Simulation summary

Within r2SCAN+rVV10 with HSE06 band edges, a S atom occupying a F lattice site (S_{F}) in SnPF₇ in P1 (position 1a, x/a = 0.03, y/b = 0.95, z/c = 0.43) (remark: further charges may be stable) is found to have an unpaired-spin count for q = +3 of 0.00, an unpaired-spin count for q = +2 of 1, an unpaired-spin count for q = +1 of 0.00, an unpaired-spin count for q = 0 of 1 and an unpaired-spin count for q = -1 of 0.00.
Within r2SCAN with HSE06 band edges, Al on Si's site in moganite (SiO2) in C2/c (site 8f at 0.17 0.25 0.15) (remark: further charges may be stable) is found to have an unpaired-spin count for q = 0 of 1 and an unpaired-spin count for q = -1 of 0.00.
An Al atom occupying a Sn lattice site (Al_{Sn}) in SnMg₆O₈ in Fm-3m was studied in r2SCAN with HSE06 band edges (remark: further charges may be stable; The perfect crystal gains by a distortion that a defect or a carrier set off in another calculation, so it is probably unstable at 0 K, and these numbers are for the undistorted form), where its unpaired-spin count for q = 0 equals 1 and its unpaired-spin count for q = -1 equals 0.00.
Within r2SCAN with HSE06 band edges, H in an interstitial position (Hᵢ) in scheelite-type VScO₄ in I4₁/a is found to have an unpaired-spin count for q = +1 of 0.00 and an unpaired-spin count for q = 0 of 1.
N on S's site in RuPS in P21/c was studied in r2SCAN with HSE06 band edges, where its unpaired-spin count for q = +1 equals 0.00, its unpaired-spin count for q = 0 equals 1 and its unpaired-spin count for q = -1 equals 0.00.
An In atom occupying a Cd lattice site (In_{Cd}) in CdAg₂SiTe₄ in I-42m was studied in r2SCAN+rVV10 with HSE06 band edges, where its unpaired-spin count for q = +1 equals 0.00, its unpaired-spin count for q = 0 equals 1 and its unpaired-spin count for q = -1 equals 0.00.
A P atom occupying a Si lattice site (P_{Si}) in wurtzite-kesterite ZnCu₂SiS₄ was studied in r2SCAN with HSE06 band edges, where its unpaired-spin count for q = +1 equals 0.00, its unpaired-spin count for q = 0 equals 1, its unpaired-spin count for q = -1 equals 0.00 and its unpaired-spin count for q = -2 equals 1.
Within r2SCAN with HSE06 band edges, an O-on-Se antisite defect (O_{Se}) in Ag₅PO₄Se in P4/nmm is found to have an unpaired-spin count for q = 0 of 0.00 and an unpaired-spin count for q = -1 of 1.
Within r2SCAN with HSE06 band edges, a vacant In site (Vac_{In}) in In₂HgCu₂S₅ in Cm (position 2a, x/a = 0.79, y/b = 0, z/c = 0.81) (remark: further charges may be stable) is found to have an unpaired-spin count for q = -1 of 0.00, an unpaired-spin count for q = -2 of 1 and an unpaired-spin count for q = -3 of 0.00.
Within r2SCAN with HSE06 band edges, Al on Hf's site in RbHfF5 in Cmce is found to have an unpaired-spin count for q = +2 of 1, an unpaired-spin count for q = 0 of 1 and an unpaired-spin count for q = -1 of 0.00.
Interstitial O (Oᵢ) in Ba₂GeO₄ in P2₁/c was studied in r2SCAN with HSE06 band edges, where its unpaired-spin count for q = +2 equals 0.00, its unpaired-spin count for q = +1 equals 1, its unpaired-spin count for q = 0 equals 0.00, its unpaired-spin count for q = -1 equals 1 and its unpaired-spin count for q = -2 equals 0.00.
In vacancy in InGa3N4 in Cm was studied in r2SCAN with HSE06 band edges (remark: further charges may be stable), where its unpaired-spin count for q = +3 equals 0.00, its unpaired-spin count for q = +1 equals 0.00, its unpaired-spin count for q = 0 equals 3, its unpaired-spin count for q = -1 equals 2 and its unpaired-spin count for q = -2 equals 1.
Within r2SCAN+rVV10 with HSE06 band edges, As on S's site in SrS3 in Aea2 (site 4a at 0 0 0.46) (remark: further charges may be stable) is found to have an unpaired-spin count for q = 0 of 1 and an unpaired-spin count for q = -1 of 0.00.
An Al atom occupying a Ge lattice site (Al_{Ge}) in CaGeSiO₅ in C2/c was studied in r2SCAN with HSE06 band edges (remark: further charges may be stable), where its unpaired-spin count for q = 0 equals 1 and its unpaired-spin count for q = -1 equals 0.00.
Within r2SCAN with HSE06 band edges, P on Si's site in Ag2MgSiS4 in I-4 is found to have an unpaired-spin count for q = +1 of 0.00, an unpaired-spin count for q = 0 of 1 and an unpaired-spin count for q = -1 of 0.00.
A vacant In site (Vac_{In}) in thortveitite-type In₂Si₂O₇ was studied in r2SCAN with HSE06 band edges, where its unpaired-spin count for q = -2 equals 1 and its unpaired-spin count for q = -3 equals 0.00.